Computed values

With hybrid DFT (HSE06), we obtain for a neutral Mn vacancy (V_Mn) in a sheet of calcium manganese iodide (Ca₂MnI₆) (cell size N_atoms = 36) an ionization potential of 6.97 eV.

With r2SCAN+SOC, we obtain for the (010) surface of CsAuClF2 (space group C2/m) (9.8 Å film) an ionization potential of 6.13 eV.

Calculations on the (11-20) surface of SrCaZn2Si2 (space group P-3m1) (4.2 Å film) with HISS yield an ionization potential of 3.06 eV.

With HLE17, we obtain for the (112̄0) surface of hexagonal BCNa (space group P6₃/mmc) (8.4 Å thick) an ionization potential of 3.54 eV.

Calculations on the (112̄0) surface of rhombohedral sodium gadolinium selenide (NaGdSe₂) (space group R3̄m) (6.2 Å thick) with hybrid DFT (HSE06) yield an ionization potential of 4.77 eV.

Calculations on the (001) surface of tetragonal gold indium telluride (AuInTe₂) (space group I4̄2m) (20.7 Å thick) with hybrid DFT (HSE06) (remark: doubtful: the cell may not be fully relaxed) yield an ionization potential of 6.01 eV.

Calculations on the (112̄0) surface of trigonal cesium zinc indium chloride (CsZnInCl₆) (space group P312) (9.7 Å thick) with hybrid DFT (HSE06) yield an ionization potential of 8.27 eV.

Calculations on the (110) surface of Ba2V2O7 (space group C2/m) (6.2 Å film) with DFT (PBEsol) yield an ionization potential of 5.50 eV.

Calculations on a freestanding sheet of monoclinic HgSe₂Te (space group C2/m) (2 layers thick) with rVV10 yield an ionization potential of 4.99 eV.

With DFT (r2SCAN), we obtain for the (010) surface of Al2SSe2 (space group Imm2) (11.3 Å film) an ionization potential of 6.56 eV.

With DFT (LDA), we obtain for the (100) surface of orthorhombic As₂BGa₂Sb (space group Imm2) (5.8 Å thick) an ionization potential of 5.27 eV.

With DFT (r2SCAN), we obtain for the (101̄0) surface of trigonal KCrS₂ (potassium chromium disulfide) (space group P3̄m1) (6.2 Å thick) an ionization potential of 4.57 eV.

Calculations on a freestanding sheet of monoclinic rhodium gallium selenide (RhGaSe₃) (space group P2₁/m) (3 layers thick) with rVV10 yield an ionization potential of 5.50 eV.

Calculations on the (112̄0) surface of trigonal BaIrO₆Sb (space group P312) (8.0 Å thick) with r2SCAN+D3(BJ) yield an ionization potential of 5.47 eV.

With DFT (r2SCAN), we obtain for a sheet of Ga2SeS an ionization potential of 6.17 eV.

With SCAN+rVV10, we obtain for a freestanding sheet of trigonal Al₂Mg₂S₃Te₂ (space group P3̄m1) (1-layer) an ionization potential of 5.53 eV.

With hybrid DFT (HSE06), we obtain for the (100) surface of tetragonal sodium mercury tin selenide (Na₂HgSnSe₄) (space group I4̄) (6.7 Å thick) an ionization potential of 6.48 eV.

With AM05, we obtain for the (010) surface of Cd4HgS4Se (space group Cm) (4.2 Å film) an ionization potential of 5.79 eV.

Calculations on a freestanding sheet of trigonal MgI₂ (magnesium diiodide) (space group P3m1) (2 layers thick) with optB86b-vdW yield an ionization potential of 6.54 eV.

Calculations on a freestanding sheet of ScSe₃Si with DFT (PBEsol) yield an ionization potential of 6.09 eV.

Calculations on a sheet of HfZrS2Se2 (space group P21/m) (4 layers) with DFT (LDA) yield an ionization potential of 6.04 eV.

With DFT (LDA), we obtain for the (110) surface of monoclinic strontium gold bismuth selenide (SrAuBiSe₃) (space group P2₁/m) (10.8 Å thick) an ionization potential of 4.87 eV.

Calculations on Br substituting for I in a sheet of ThNI (25% Br) with r2SCAN+rVV10 yield an ionization potential of 6.24 eV.

With mBEEF, we obtain for a freestanding sheet of rhombohedral C₂CaF₆O₆S₂ (space group R3̄) (1-layer) an ionization potential of 8.64 eV.

With DFT (r2SCAN), we obtain for the (010) surface of monoclinic BrHK₂O (space group P2₁/m) (6.3 Å thick) an ionization potential of 4.73 eV.

Calculations on P substituting for S (next to 1 Hf and 2 Sn) in a sheet of HfSnS4 (6.25% P) with DFT (r2SCAN) (remark: doubtful) yield an ionization potential of 6.79 eV.

Calculations on the (100) surface of triclinic strontium chloride (SrCl₄) (space group P1̄) (15.3 Å thick) with TASK yield an ionization potential of 7.73 eV.

With DFT (r2SCAN), we obtain for the (112̄0) surface of rhombohedral Al₂In₃P₃Sb₂ (space group R3m) (4.2 Å thick) an ionization potential of 5.55 eV.

With vdW-DF3-opt2, we obtain for the (010) surface of Sr5CaO6 (space group C2/m) (10.8 Å film) an ionization potential of 3.45 eV.

With MS1, we obtain for the (010) surface of BaN6 (space group P21/m) (4.3 Å film) an ionization potential of 5.75 eV.

With hybrid DFT (HSE06), we obtain for the (010) surface of orthorhombic Ga₂InP₂Sb (space group Imm2) (4.1 Å thick) an ionization potential of 4.60 eV.

With DFT (r2SCAN), we obtain for the (110) surface of orthorhombic At₂Bi₃LiO₄ (space group Amm2) (4.0 Å thick) an ionization potential of 5.24 eV.